First-principles data

Mo on Ir's site in amorphous Ir45Ta55 (mean over sites) was studied in RPBE on r2SCAN geometries (remark: the same calculation in r2SCAN missed its lab check; a learned potential made the glass; some hops end in hardly any well; only 2 sites gave a value; sites were chosen for an easy hop of the host's atom), where its Ea(vacancy hop) − Ea(Ir self-hop), from barrier difference minus vacancy binding equals -0.12 eV.
Ru on Ir's site in amorphous Ir45Ta55 (mean over sites) was studied in PBEsol on r2SCAN geometries (remark: the same calculation in r2SCAN missed its lab check; a learned potential made the glass; only 2 sites gave a value; sites were chosen for an easy hop of the host's atom), where its Ea(vacancy hop) − Ea(Ir self-hop), from barrier difference minus vacancy binding equals -0.06 eV.